Calculated properties

beryllium oxide (BeO) (Fm-3m)
functional: r²SCAN
shear modulus: 159 GPa
Young's modulus: 397 GPa
measured: BeO (P63mc): Young's modulus 380 GPa (ceramic, 298 K); BeO (bromellite, P63mc): shear modulus 161.8 GPa (ultrasonic)